formula  space group  system  functional  remark  surface energy [J/m²]
half-Heusler LuPtSb(110) surface  -  t$_{film}$ = 11.4 Å  HSE  doubtful: it includes the strain energy of another functional's geometry  1.31
Cu$_4$Al(110) surface  I4/m  t$_{film}$ = 12.2 Å  GGA-PBEsol  -  2.03